DFT results

At the DFT-HSE06 level, a (11-20) film of HgAsP (thickness ≈ 9 Å, indices referred to the ordered cell) (remark: doubtful: this k-mesh is coarse for a metal) shows an ionization potential of 4.8 eV.